Simulation summary

bixbyite In2O3 [Ia-3], Tc on In's site, charge +2, spin 1, on the In site with 6 O at a mean 2.19 Å, about C2 symmetry, nucleus: Tc with 6 O at 1.90 to 2.13 Å, part of the defect and with the most spin / HSE06 (remark: transition-metal guests' couplings missed their lab check; the orbital term is left out, and may be large) / isotropic ⁹⁹Tc hyperfine coupling a: -319 MHz / axial ⁹⁹Tc hyperfine coupling b (A∥ = a + 2b): 44.4 MHz
beta-Ga2O3 [C2/m], Tc on Ga's site, charge +2, spin 1, on the Ga site with 6 O at a mean 2.00 Å, about C1 symmetry, nucleus: Tc with 6 O at 1.84 to 2.05 Å, part of the defect and with the most spin / PBEsol on HSE06 geometries (remark: transition-metal guests' couplings missed their lab check; the orbital term is left out, and may be large) / isotropic ⁹⁹Tc hyperfine coupling a: -219 MHz / axial ⁹⁹Tc hyperfine coupling b (A∥ = a + 2b): 59.4 MHz
rutile (O₂Ti), technetium substitutional on titanium (TcTi), charge +1, spin 1, about C2 symmetry, nucleus: Tc with 6 O at 1.85 to 2.04 Å, part of the defect and with the most spin / HSE06 (remark: transition-metal guests' couplings missed their lab check; the orbital term is left out, and may be large) / isotropic ⁹⁹Tc hyperfine coupling a: -331 MHz / axial ⁹⁹Tc hyperfine coupling b (A∥ = a + 2b): 65.5 MHz